{"formula": "reaction Ru(C6H6)(chd)* + O* → Ru(cyclo[CH2CHCHCHCHCH])(C6H6)* + OH* on Ru(0001)", "case": "chd: 1,3-cyclohexadiene", "xc": "r2SCAN+rVV10//rev-vdW-DF2", "remark": "this method puts whole depositions too far uphill", "reaction energy (each species adsorbed separately) [eV]": -2.04}
{"formula": "*CHCCHC → *CCHCC + *H over Ir(211)", "xc": "rev-vdW-DF2", "remark": "not checked against measurements", "reaction energy (each species adsorbed separately) [eV]": 0.13}
{"formula": "splitting of Al(C2H5)2(CH3O)* into Al(C2H5)2* and CH3O* on the Al3Ta(110) surface with aluminum as the outermost layer", "xc": "rev-vdW-DF2", "remark": "this method puts whole depositions too far uphill", "reaction energy (each species adsorbed separately) [eV]": 0.56}
{"formula": "scission of CH3NC(CH3)NCH2* into CH2NC(CH3)NCH2* and H* on the (100) face of the δ phase of Ni2Si terminated by Ni (axes b < a < c)", "xc": "r2SCAN+rVV10//rev-vdW-DF2", "remark": "not checked against measurements", "reaction energy (each species adsorbed separately) [eV]": 0.60}
{"formula": "Al(CH3)I* fragmentation step giving AlI* + CH3* on an Mo(111) slab", "xc": "RPBE//rev-vdW-DF2", "remark": "this method puts whole depositions too far uphill", "reaction energy (each species adsorbed separately) [eV]": -0.02}
{"formula": "clean InP(110) surface", "case": "reaction Te (adatom) + P (top layer) → Te (top layer) + P (adatom) (an adatom's exchange into the top layer), 1.47 nm² simulation cell", "xc": "r2SCAN+rVV10", "remark": "not checked against measurements", "reaction energy [eV]": 0.61, "reaction energy (to the product, at the best site found) [eV]": 0.47}
{"formula": "reaction COH* → OH* + C* on N-terminated ε-TaN(10-11)", "xc": "rev-vdW-DF2", "remark": "not checked against measurements", "reaction energy (each species adsorbed separately) [eV]": -1.31}
{"formula": "reaction SiOCH(CH2N(CH3)2)(CH3)* → dmap* + Si* on Ni/Si-terminated NiSi(111)", "case": "dmap: 1-dimethylamino-2-propoxide", "xc": "RPBE//rev-vdW-DF2", "remark": "not checked against measurements", "reaction energy (each species adsorbed separately) [eV]": -0.16}
{"formula": "(2×1)-reconstructed Si(100) carrying one Cl on every dimer atom", "case": "etch step Cl2(g) → Cl (near the surface, with no covalent bond to it) + Cl (on a further Si), with none of the surface's bonds parted (the first reaction of Cl2 near the Si-Ge back bond of (*Ge)SiCl3; once the site has reacted with 2 Cl2; Ge in place of two of the site's Si neighbours), in-plane supercell area: 1.18 nm2", "xc": "r2SCAN+rVV10", "remark": "not checked against measurements; includes the strain of a crowded layer; the product is barely a minimum", "reaction energy (from the separated reactants to the product) [eV]": 1.00}
{"formula": "amorphous SiO2 surface with 1.4 free OH/nm²", "case": "etch step (*O)3SiF + HF(g) + HF(g) → (*O)2SiF2 + *OH + HF(g) (HF breaking the Si-O back bond, with a second HF as the proton's relay), at the silicon atom that originally has one 1.58 Å Si-F bond and 1.62, 1.64 and 1.66 Å Si-O bonds, losing the 1.66 Å bond, 1.45 nm² per cell", "xc": "rev-vdW-DF2//r2SCAN+rVV10", "remark": "not checked against measurements; one patch of a glass that a learned potential made; one site of one small amorphous model; the surface is metastable, as it has a lower form", "reaction energy (from the separated reactants to the separated products) [eV]": -1.62, "reaction energy (from the separated reactants to the separated products, at the best site found) [eV]": -1.69, "reaction energy (from the separated reactants to the adsorbed products, before desorption) [eV]": -1.89, "desorption energy of the gaseous product [eV]": 0.27}
{"formula": "surface reaction HI* + Cl* → HCl* + I* on the Co(0001) surface", "xc": "optB88-vdW//rev-vdW-DF2", "remark": "not checked against measurements", "reaction energy (each species adsorbed separately) [eV]": -0.28}
{"formula": "CH3CCC(CH3)O* → CH3CCCCH3* + O* on Al/Rh-terminated RhAl(110)", "xc": "r2SCAN+rVV10//rev-vdW-DF2", "remark": "not checked against measurements", "reaction energy (each species adsorbed separately) [eV]": 0.12}
{"formula": "reaction Al(C2H5)(acac)* → Al(acac)* + C2H5* on Al/Ni-terminated NiAl(110)", "case": "acac: acetylacetonate", "xc": "RPBE//rev-vdW-DF2", "remark": "this method puts whole depositions too far uphill", "reaction energy (each species adsorbed separately) [eV]": 0.46}
{"formula": "a-Ta2O5 with a surface OH coverage of 4.7 per nm²", "case": "reaction Si(nPr)(OMe)3 → Si(nPr)(OMe)2* + OMe* (Si(nPr)(OMe)3 = trimethoxy(propyl)silane), 1.27 nm² periodic slab model", "xc": "r2SCAN+rVV10", "remark": "not checked against measurements; one patch of a glass that a learned potential made; the slab has a lower form", "reaction energy (from the separated reactants to the adsorbed products, with the surface annealed) [eV]": -1.55}
{"formula": "H-containing amorphous SiBCN (8 at.% H, simulated as Si28B24N54C8H10)", "case": "reaction Si-N + H2 → Si-H + H-N of one molecule with one Si-N bond, one representative bond of length 1.74 Å between the attacked Si (bound to 4 N) and the departing N (bound to 1 B and 2 Si, at 116° and 121° to the bond)", "xc": "r2SCAN on r2SCAN+rVV10 geometries", "remark": "the same calculation in r2SCAN+rVV10 missed its lab check on reaction energies; the glass is a bond-switching model; other bonds change too; this glass's gap and easiest reactions may be those of defects; the attacked bond doesn't fully break", "reaction energy (from the free gas and the empty glass, negative if favourable) [eV]": 1.62}
{"formula": "unfunctionalized a-InGaZnO4", "case": "reaction H2 → H* + H* (dissociative adsorption), computational cell spanning 1.16 nm^2", "xc": "HSE06-D3(BJ)//r2SCAN+rVV10", "remark": "not checked against measurements; a product with both H on O may be much lower; one patch of a glass that a learned potential made", "reaction energy (from the separated reactants to the product) [eV]": -0.65}
{"formula": "reaction Ru(acac)2(CO)2* → Ru(acac)2(CO)* + CO* on Al-terminated RuAl(100)", "case": "acac: acetylacetonate", "xc": "RPBE//rev-vdW-DF2", "remark": "this method puts whole depositions too far uphill", "reaction energy (each species adsorbed separately) [eV]": -1.23}
{"formula": "the reaction Al(EtCp)Cl2* → Al(EtCp)Cl* + Cl* on Al/Co-terminated CoAl(110)", "xc": "r2SCAN+rVV10//rev-vdW-DF2", "remark": "this method puts whole depositions too far uphill; the slab's lower magnetic state isn't used", "reaction energy (each species adsorbed separately) [eV]": -0.18}
{"formula": "*CHCCHO → *CHCCO + *H over Cu(111)", "xc": "optB88-vdW//rev-vdW-DF2", "remark": "not checked against measurements", "reaction energy (each species adsorbed separately) [eV]": 0.41}
{"formula": "clean tungsten (110) surface", "case": "reaction [S]* + Mo(PhEt)2 → [S]Mo(PhEt)* + PhEt (Mo(PhEt)2 = bis(ethylbenzene)molybdenum) at a full inhibitor layer of butanethiol (bound by BuSH → C4H9* + S* + ½ H2; 2.7 per nm²), 1.48 nm² periodic slab model", "xc": "rev-vdW-DF2//r2SCAN+rVV10", "remark": "not checked against measurements; a structure isn't fully relaxed", "reaction energy (from the separated reactants to the separated products) [eV]": 1.39}
{"formula": "reaction MoH2(Cp)* → MoH2* + (Cp)* on Si-terminated hexagonal MoSi2(10-11)", "xc": "r2SCAN+rVV10//rev-vdW-DF2", "remark": "this method puts whole depositions too far uphill; the surface itself rearranges; an adsorbed atom has sunk below the surface", "reaction energy (each species adsorbed separately) [eV]": 2.18}
{"formula": "reaction Rh(cyclo[CH2CH2CHCHCH2CHCHCH])(acac)* → Rh(acac)* + cyclo[CH2CH2CHCHCH2CHCHCH]* on Rh(211)", "case": "acac: acetylacetonate", "xc": "RPBE//rev-vdW-DF2", "remark": "this method puts whole depositions too far uphill", "reaction energy (each species adsorbed separately) [eV]": -0.22}